| formula | symmetry | system | theory | remark | result |
|---|---|---|---|---|---|
| o-hafnia | Pca21 | La incorporated on the Hf sublattice adjacent to a H interstitial, charge -1, spin 1/2, about C1 symmetry, nucleus: O with 4 Hf at 2.13 to 2.23 Å and 1 H at 2.30 Å, 2.3 Å from the atom with the most spin | r²SCAN on HSE06 geometries | this charge is never the stable one; the electron may be partly the host's own; in a test radical the isotropic part was over 25% off the all-electron value | isotropic ¹⁷O HFCC -16.9 MHz; axial component of the ¹⁷O hyperfine tensor, (A∥ − A_iso)/2 -6.27 MHz |
| α-Al2O3 | R-3c | Ca on Al's site next to La on Al's site, charge 0, spin 1/2, about C1 symmetry, nucleus: O with 2 Al at 1.87 to 1.92 Å, 1 O at 2.14 Å, 1 La at 2.18 Å and 1 Ca at 2.24 Å, 2.14 Å from the atom with the most spin | PBEsol on HSE06 geometries | - | isotropic ¹⁷O HFCC -45.9 MHz; axial component of the ¹⁷O hyperfine tensor, (A∥ − A_iso)/2 -57.1 MHz; eQV_zz/h at the ¹⁷O nucleus -5.15 MHz; Voronoi spin population of the atom 0.348 electrons |